Computed values

Task: estimate the HSE06 result for hexagonal InAu (P6₃/mmc) (remark: without LO-TO splitting).
Answer: maximum zone-center phonon frequency (no LO-TO splitting) 149 cm-1

Task: estimate the PET-OMat-S (machine-learned potential) result for MgGaBi (F-43m).
Answer: lowest Γ-point phonon frequency excluding acoustic modes (imaginary reported as negative) 60.80 cm-1

Q: What does WC give for monoclinic InTlRb₂O₄ (P2/m) (+2% (010) biaxial strain)?
A: The calculated direct band gap is 1.233 eV.

Q: What does PET-OMat-S (machine-learned potential) give for rhombohedral Zn₃CdSe₂Te₂ (R3m) (remark: without LO-TO splitting)?
A: The maximum zone-center phonon frequency (no LO-TO splitting) is 211 cm-1.

Q: What does PBEsol give for cubic Ti₃Si (Pm-3m)?
A: The average volume per atom is 15.1 Å^3/atom.

Task: estimate the r2SCAN result for hexagonal Al₂Co₃Sr (P6/mmm).
Answer: density of states within about 0.4 eV of the Fermi energy 0.521 states/eV per atom, spin polarization P close to the Fermi level -36.63 %, ω_max(Γ) of the simulation cell 379.8 cm-1 and maximum site-projected spin moment 1.474 μB

Task: estimate the evGW0@r²SCAN result for tetragonal ZnCdMg₂O₄ (P-4m2) (at a pressure of 8 GPa).
Answer: calculated direct band gap 3.645 eV

Q: What does PBEsol give for orthorhombic AlIn₄As₂Sb₃ (Imm2)?
A: The lowest Γ-point phonon frequency excluding acoustic modes (imaginary reported as negative) is 32.10 cm-1, the mean κ_lat (T = 300 K) is 7.328 W/mK and the average lattice thermal conductivity of the isotopically pure crystal at room temperature is 7.349 W/mK.